Calculated properties

| compound | symmetry | method | result |
|---|---|---|---|
| La2PtZn | #11 | r²SCAN | nearest neighbours (Pt–Zn) 2.85 Å; nearest neighbours (La–Pt) 3.07 Å |
| V2OF5 | #1 | r2SCAN+U | effective density of valence states at 300 K 9.5e+20 per cm³; distance to the next valence band of its spin 0.02 eV; distance to the valence top of the other spin 0.05 eV |
| LiSc(CN2)2 | #60 | r²SCAN | field gradient Vzz (Li) 0.018 ×10²¹ V/m²; field gradient's asymmetry (Li) 0.01; quadrupole coupling size (Li) 0.018 MHz; highest NQR line (Li) 0.009 MHz; field gradient Vzz (Sc) 1.37 ×10²¹ V/m²; field gradient's asymmetry (Sc) 0.28 |
| Tl3CdBr6 | P21/c | r2SCAN+rVV10 | formation energy -0.9 eV/atom |